Compound, Space group, System, Functional, Remark, Result
gaseous GaCpMe2, -, name: (cyclopentadienyl)dimethylgallium, ωB97M-V//ωB97X-D3(BJ), not checked against measurements, adiabatic electron affinity (EA_a) 0.11 eV; vertical detachment energy of the anion 1.19 eV
"bare, unpassivated (1̄11) surface of the monoclinic polymorph of ZrO₂", -, "Mg atom (bonded to 3 C, and to 3 O of the surface) of intact adsorbed MgCp2, adsorbed at a surface density of 0.75 × 10¹⁴ per cm²", r²SCAN ΔSCF on r²SCAN+rVV10 geometries, "not checked against measurements; partly dissociated, with a bond stretched by over 18%", ΔE_B(Mg 2p3/2) relative to Mg bonded to 10 C in gas-phase Cp2Mg -1.44 eV; initial-state part of the Mg 2p3/2 shift (relative to Mg bonded to 10 C in gaseous MgCp2) -0.06 eV; final-state (screening) part of the Mg 2p3/2 shift (relative to Mg bonded to 10 C in gaseous MgCp2) -1.38 eV
amorphous In-Ga oxide (In:Ga = 2:1), -, "O atom (neighbours In at 2.08 Å (which has 5 O), In at 2.09 Å (5 O), In at 2.24 Å (6 O); 2.63 Å from the defect) at an O vacancy (charge +2; the missing O was bonded to 2 In and 1 Ga; nearest metals Ga at 2.1 Å, In at 2.3 Å, In at 2.4 Å, In at 3.4 Å and In at 3.6 Å)", HSE06 ΔSCF on r²SCAN geometries, "not checked against measurements; a learned potential made the glass; without the cell's charged background, about 0.2 eV higher per unit of positive charge", O 1s XPS binding energy shift vs. the mean over O atoms in the defect-free film -0.16 eV
a-Al₂O₃ on (2̄01)-oriented β-Ga₂O₃, -, "O vacancy with added H (charge +3; 1.6 Å into the amorphous Al2O3 from the interface; nearest its centre are H at 0.0 Å, O at 1.0 Å and O at 1.7 Å) in a stack", PBEsol on HSE06 geometries, atoms' shifts narrowly missed their lab check; one small model of the interface; the glass has partly ordered; includes a wider rearrangement of the stack; atoms move off their sites; the passivant doesn't stay bonded at the defect, "defect-induced initial-state O 1s binding-energy shift for one atom 3.4 Å from the defect center (3rd highest value among 3 site types at that distance) 0.16 eV; change in O 1s binding energy on introducing the defect (initial-state model, single-atom value, 2nd highest among 3 kinds of site 3.4 Å from the defect centre) 0.51 eV; initial-state O 1s core-electron binding energy shift (ΔCEBE) induced by the defect on one atom lying 3.4 Å from its centre, the highest in value of 3 classes at that radius 0.71 eV; defect-induced initial-state Al 2p core-level shift for one atom 3.4 Å from the defect center 0.57 eV"
"perovskite SrTiO₃:Bi,Sc (1 Bi_Sr + 1 Sc_Ti per 8 f.u.)", -, "single SQS, relaxed to zero stress", r²SCAN+rVV10, not checked against measurements, energy with respect to 0.875 SrTiO₃ + 0.125 BiScO₃ in their perovskite phases 57.3 meV per formula unit
hafnium zirconate, Pc, "S_O, polar orthorhombic phase, Hf and Zr in alternate (001) planes, charge -1, spin 1/2, on the O site with 1 Hf and 2 Zr at a mean 2.11 Å, about C1 symmetry, nucleus: Hf with 7 O at 2.03 to 2.27 Å, 3.42 Å from the atom with the most spin", PBEsol on HSE06 geometries, -, ∫(ρ↑ − ρ↓) dV over the atom's Voronoi cell 0.012 electrons
gaseous HfCp(OMe)3, -, name: (cyclopentadienyl)trimethoxohafnium, binary-encounter-Bethe (BEB) theory on G0W0 levels//ωB97X-D3(BJ), not checked against measurements, maximum total electron-impact ionization cross section 31.3 Å²; electron energy at the ionization cross section maximum 77 eV
F₂ on α-cristobalite SiO₂ (101) with 4.9 F per square nanometre, -, "non-dissociative adsorption, θ = 0.61 nm⁻²", r²SCAN+rVV10, -, surface deformation energy 0.00 eV; adsorbate distortion energy 0.00 eV; ΔE_int of the deformed adsorbate and slab -0.19 eV; adsorption energy contribution from nonlocal vdW correlation -0.09 eV; adsorption ΔZPE 0.02 eV; harmonic wavenumber of the highest-frequency adsorbate mode 1028 cm^-1